Computed values

| formula | method | remark | enthalpy barrier at 298 K with respect to the free reactants on the singlet potential energy surface [kJ/mol] |
|---|---|---|---|
| gas-phase conversion of SiH2IOCH3 to SiH2(OCH3)2 via protonolysis by CH3OH with release of HI | CCSD(T)//ωB97X-D3(BJ) | the same calculation in ωB97M-V missed its lab check on activation energies; its basis overbinds saddles with such heavy atoms, so the barrier is probably too low | 37.3 |